Calculated properties

## stannite Ag2CdSnS4, vacancy on the Sn sublattice
HSE06 hybrid DFT results
remark: further charges may be stable
ε(2+/0) − Ev: 0.88 eV
Ec − ε(2+/0): 0.43 eV

## Al2 Sc1 Zr1 (P4/mmm), (100) surface plane, top layer ScZr, then 2 Al
r2SCAN meta-GGA results
workfunction: 3.4 eV

## diamond cubic elemental silicon, defect pair of a substitutional Sb atom and F at an interstitial site
HSE06 hybrid DFT results
binding energy of the complex (energy released on pairing) for (Sb(Si)–F(i))^•• from Sb(Si)^• + F(i)^•: -0.46 eV
binding energy of the complex (energy released on pairing) for (Sb(Si)–F(i))^× from Sb(Si)^• + F(i)′: 0.75 eV

## rutile GeO2 (P42/mnm), F on O's site next to Sb on Ge's site
PBE0 results
binding energy of the complex (energy released on pairing) for (F(O)–Sb(Ge))^•• from F(O)^• + Sb(Ge)^•: -0.77 eV

## Cd1 Te2 Zn1 (Cm), Li substitutional on Zn, site 2a at 0.49 0 0.49, in the growth that favours it most
r2SCAN+rVV10 with HSE06 band edges results
defect formation energy ΔHD,q (q = +1, EF = EV): 1.29 eV
defect formation energy ΔHD,q (q = 0, EF = EV): 0.81 eV
defect formation energy ΔHD,q (q = -1, EF = EV): 0.85 eV

## Al1 Ba1 Nb1 O5 (C2/c), N substitutional on O, site 4e at 0 0.06 0.25
r2SCAN with HSE06 band edges results
ε(3+/2+) − Ev: 1.55 eV
Ec − ε(3+/2+): 2.93 eV

## Bi25 Ga1 O39 (P1), Cl substitutional on O, site 1a at 0.16 1.0 0.71
r2SCAN with HSE06 band edges results
free-to-bound emission linewidth at 300 K (hole capture in charge state -1): 0.48 eV

## Bi1 Te5 Y5 (C2/m), (101) surface plane, top layer Bi1 Te5 Y5, then Bi1 Te5 Y5
r2SCAN+rVV10 results
workfunction: 3.5 eV

## Ba2EuTaO6 (R-3), (11-20) surface, ending in half a plane of O over O
r2SCAN meta-GGA results
E − E_VBM of occupied surface states: 0.43 eV
direction-averaged surface stress (tensile positive): -0.2 N/m

## Ba3Sb2O (Pbam), (010) surface, ending in Ba over O
r2SCAN+rVV10 results
surface formation energy: 0.6 J/m²

## wurtzite-derived Mg2SbN3, small hole polaron
r2SCAN meta-GGA results
trapping energy: 0.06 eV
energy level above the valence band maximum: 0.51 eV
lattice distortion energy: 0.45 eV

## Pu2Pt2In (P4/mbm), (110) surface, ending in Pu over Pt
r2SCAN meta-GGA results
workfunction: 2.9 eV

## Ga0.636Al0.364As (F-43m), random alloy
HSE06 hybrid DFT results
X-point conduction-band edge relative to the top of the valence band: 2.06 eV
L-point conduction-band edge relative to the valence-band top: 2.07 eV

## AgAlGe2O6 (C2/c), (110) surface, ending in half a plane of O over half a plane of O and Ag, from the bulk band edges
r2SCAN meta-GGA results
ionization energy: 7.8 eV

## magnesium boronitride (P4/mmm), Si substitutional on B
r2SCAN with HSE06 band edges results
remark: further charges may be stable
ε(-/2-) − Ev: 1.09 eV
Ec − ε(-/2-): 0.17 eV

## Ga1 In1 N2 (Pmc2_1), (010) surface plane, top layer N, then Ga
r2SCAN meta-GGA results
calculated surface band gap: 0.48 eV